unimolecular gas-phase decomposition of CH₃CHFCH₃ to CH₃CHF + CH₃, parent molecule: 2-fluoropropane by r2SCAN-D4//ωB97X-D3(BJ) (remark: not checked against measurements) -> bond dissociation energy at 0 K 3.50 eV
gas-phase dissociation TaCl4(acac) → TaCl4 + acac, acac: acetylacetonato by r2SCAN-D4//ωB97X-D3(BJ) (remark: not checked against measurements) -> bond dissociation energy at 0 K 4.40 eV
reaction Ge(GeH₃)Cl₃(g) → Ge(GeH₃)Cl₂(g) + Cl(g) by B2GP-PLYP-D3(BJ)//ωB97X-D3(BJ) (remark: not checked against measurements) -> bond dissociation energy at 0 K 3.84 eV
gas-phase dissociation BH(NMe2) → B(NMe2) + H by r2SCAN-D4//ωB97X-D3(BJ) (remark: not checked against measurements) -> bond dissociation energy at 0 K 3.27 eV
reaction GeH(NH₂)₂(g) → Ge(NH₂)₂(g) + H(g) by r2SCAN-D4//ωB97X-D3(BJ) (remark: not checked against measurements) -> bond dissociation energy at 0 K 1.30 eV
gas-phase dissociation HfBr(NMe2) → HfBr + NMe2 by PBE0-D3(BJ)//ωB97X-D3(BJ) (remark: not checked against measurements; the spin-orbit correction may lower a closed shell slightly too much) -> bond dissociation energy at 0 K 4.09 eV
gas-phase dissociation AlH2(NHtBu) → AlH(NHtBu) + H by B2GP-PLYP-D3(BJ)//ωB97X-D3(BJ) (remark: not checked against measurements) -> bond dissociation energy at 0 K 3.55 eV
unimolecular gas-phase decomposition of S(OH)₂ to S(OH) + OH by B2GP-PLYP-D3(BJ)//ωB97X-D3(BJ) (remark: not checked against measurements) -> bond dissociation energy at 0 K 3.03 eV
unimolecular gas-phase decomposition of AlCl₂(SH) to AlCl₂ + SH by PBE0-D3(BJ)//ωB97X-D3(BJ) (remark: not checked against measurements) -> bond dissociation energy at 0 K 3.87 eV
reaction GeH₂Br(g) → GeHBr(g) + H(g) by ωB97M-V//ωB97X-D3(BJ) (remark: not checked against measurements) -> bond dissociation energy at 0 K 1.86 eV
reaction WClBr₄(g) → WBr₄(g) + Cl(g) by ωB97M-V//ωB97X-D3(BJ) (remark: not checked against measurements) -> bond dissociation energy at 0 K 2.54 eV
unimolecular gas-phase decomposition of Os(OH)₃ to Os(OH)₂ + OH by PBE0-D3(BJ)//ωB97X-D3(BJ) (remark: not checked against measurements; includes a large, rough spin-orbit shift; a ground state's spin is unsure) -> bond dissociation energy at 0 K 3.49 eV